{"formula": "Y3ScGa4O12", "sg": "Ia-3", "xc": "r²SCAN", "density [g/cm³]": 5.48, "cohesive energy [eV/atom]": 6.13}
{"formula": "(10-13)-oriented η-MgZn2 surface", "xc": "r²SCAN", "surface energy [J/m²]": 1.00}
{"formula": "CsInBi", "sg": "P4/nmm", "xc": "r2SCAN+rVV10", "volume [Å³ per atom]": 41.9}
{"formula": "KBiSe2", "sg": "C2/c", "xc": "r2SCAN+rVV10", "density [g/cm³]": 5.22, "energy above competing phases [meV/atom]": 63, "cohesive energy [eV/atom]": 3.08}
{"formula": "(10-14)-oriented YPtAs surface", "sg": "P6_3/mmc", "xc": "r²SCAN", "surface energy [J/m²]": 1.10}
{"formula": "ZrNi4In", "sg": "F-43m", "xc": "r²SCAN", "volume [Å³ per atom]": 13.4}
{"formula": "CsY2CuTa4O14", "sg": "P21/c", "xc": "HSE06", "formation energy [eV per atom]": -2.93}
{"formula": "SnVO2", "sg": "R-3m", "xc": "r²SCAN", "formation energy [eV per atom]": -1.88}
{"formula": "Zr19Te20", "sg": "R3m", "xc": "r²SCAN", "formation energy [eV per atom]": -1.02}
{"formula": "TaPt8Cu3", "sg": "C2/m", "xc": "r²SCAN", "volume [Å³ per atom]": 14.6}
{"formula": "TaCoSi", "sg": "Pnma", "xc": "r²SCAN", "volume [Å³ per atom]": 13.0}
{"formula": "NaLi2Sr2GaAs2Te2", "sg": "P2_1/c", "xc": "HSE06", "theoretical least direct gap [eV]": 1.90, "theoretical band gap with spin-orbit coupling [eV]": 1.75}
{"formula": "Ca2Pd3O5", "sg": "Cmmm", "xc": "r²SCAN", "net magnetic moment [μB per atom]": 0.00}
{"formula": "V5W4S", "sg": "Amm2", "xc": "PBEsol", "bulk modulus [GPa]": 244}
{"formula": "Sr4Bi2O", "sg": "I4/mmm", "xc": "SCAN", "theoretical band gap [eV]": 1.08}
{"formula": "W3Ni4Pt2", "sg": "Cmcm", "xc": "r²SCAN", "theoretical band gap [eV]": 0.00}